With HISS, we obtain for GaHgSSe in R3m, no. 160 a calculated band gap of 0.00 eV.
With MGGAC, we obtain for NaBa4CuC2O10 in I-42m (at 3 GPa) a calculated band gap of 1.68 eV.
With evGW0@PBEsol, we obtain for AuTaF6 in P42/mcm a calculated band gap of 4.87 eV.
Calculations on ordered Ga0.6Al0.4P0.4Sb0.6 in R3m, no. 160 with HISS yield a calculated band gap of 1.05 eV.
With LDA, we obtain for OSr3Zn in Pm-3m, no. 221 a calculated band gap of 0.00 eV.
With HSE06, we obtain for Hf2PbGeO8 in Cmmm a calculated band gap of 2.51 eV.
With vdW-DF2, we obtain for Co2Fe in C2/c, no. 15 (uniaxially strained by +2.4% along [010]) a calculated band gap of 0.00 eV.
Calculations on MgCd3Zn2Se6 in P3m1 with HSEsol yield a calculated band gap of 1.70 eV.
Calculations on ordered Mg0.5Cd0.5S in P-4m2, no. 115 ((001)-plane biaxial strain: -3.6%) with HSE06 yield a calculated band gap of 3.00 eV.
With LDA, we obtain for NiAs-type SnCu in P63/mmc (+2.4% biaxial strain in the (10-10) plane) a calculated band gap of 0.00 eV.
Experiment gives CoFe (phase not stated) a band gap of 0 eV (metallic, no gap). With HSE06, we obtain for alpha′-CoFe a calculated band gap of 0.00 eV.
Calculations on Nb3W5 in Cmmm, no. 65 with SCAN yield a calculated band gap of 0.00 eV.
With HSE06, we obtain for RbIn4 in I4/mmm a calculated band gap of 0.00 eV.
With LDA, we obtain for Y2PTe in R-3m a calculated band gap of 0.00 eV.
With r2SCAN+rVV10, we obtain for ordered NbS0.75Se1.25 in P3m1, no. 156 (uniaxially strained by +1.2% along [1-100]) a calculated band gap of 0.00 eV.
With GW (G₀W₀@r2SCAN), we obtain for Cs3F4Tl in R3m, no. 160 ((0001)-plane biaxial strain: -1%) a calculated band gap of 6.67 eV.